Computed values

When SiF$_{2}$(OSiH$_{3}$)⁻ formation by electron attachment to gas-phase SiF$_{3}$(OSiH$_{3}$) with loss of a neutral fluorine atom is calculated with r2SCAN-D4//ωB97X-D3(BJ) (remark: not checked against measurements), the thermodynamic threshold (T = 0 K) is 4.84 eV.
When a Zn atom (bonded to 4 O; 3.41 Å from the defect) at an O vacancy holding one H (charge +1; as H on metal; the missing O was bonded to 2 In and 2 Zn; nearest metals In at 2.1 Å, Zn at 2.2 Å, In at 2.5 Å, Zn at 2.7 Å and Zn at 2.7 Å) in amorphous In-Zn-O with In:Zn = 1:3 is calculated with LAK on r2SCAN geometries (remark: such values missed their lab check; a learned potential made the glass), the C_Q(⁶⁷Zn) is -32.7 MHz.